Simulation summary

| compound | space group | theory | I_IR of the most intense line [km/mol per formula unit] | total integrated infrared absorption intensity per unit volume [km/mol per Å³] | IR intensity ratio I_max/ΣI [%] | highest Γ-point phonon frequency without LO–TO splitting [cm^-1] |
|---|---|---|---|---|---|---|
| AlFeCu2O4 | P-3m1, no. 164 | r2SCAN+U | 1854 | 63.18 | 34 | 775 |
| TaAg3S4 | Pmn21, no. 31 | r2SCAN+rVV10 | 679 | 10.72 | 35 | 432 |